Calculated properties

Q: What does PBEsol give for a (100)-oriented Fe₂NiGa surface (I4/mmm, #139) (film thickness 6.9 Å)?
A: The electron work function is 4.57 eV.

Q: What does PBEsol give for a (101̄0)-oriented In₃Sb₂ surface (P3̄m1, #164) (film thickness 17.0 Å)?
A: The electron work function is 4.30 eV.

Task: estimate the PBEsol result for the (001) surface of VNi3 (Pmmn) (8.7 Å film).
Answer: electron work function 5.03 eV

Q: What does HISS give for a (110)-oriented La₅YAg₄ surface (P4/mmm, #123) (film thickness 10.6 Å)?
A: The electron work function is 2.82 eV.

Task: estimate the LDA result for a 2D form of 2H-niobium(IV) telluride (3-layer stack).
Answer: electron work function 5.42 eV

Q: What does HSE06 give for a (110)-oriented MgY₅Sc₄ surface (P4/mmm, #123) (film thickness 7.3 Å)?
A: The electron work function is 2.83 eV.

Task: estimate the r2SCAN+SOC result for a (110)-oriented CaLaZn surface (I4mm, #107) (film thickness 7.6 Å).
Answer: electron work function 2.82 eV

Task: estimate the PBEsol result for a (100)-oriented NbNiGe surface (Pnma, #62) (film thickness 6.2 Å).
Answer: electron work function 4.78 eV